DFT results

* C15H16F3NO4 [P-1]: r2SCAN+rVV10 electron effective mass at 6° from the b axis 1.3 m_e, electron effective mass at 9° from the normal to the bc plane 11 m_e, electron effective mass at 9° from the c axis 24 m_e